Calculated properties

compound; case; method; remark; thermodynamically stable charge state for all Fermi levels in the gap of amorphous InGaZnO4 [e]
an O vacancy with added F near the interface of amorphous SiO2 on amorphous InGaZnO4 (model 2); 0.5 Å into the amorphous InGaZnO4 from interface 2; HISS; "one site in one model; shallow levels aren't counted"; 1
complex of one oxygen vacancy and 2 fluorine atoms near the a-Al2O3/a-InGaZnO4 interface; 5.1 Å into the amorphous Al2O3 from interface 1; HISS; "one site in one model; shallow levels aren't counted"; 0.00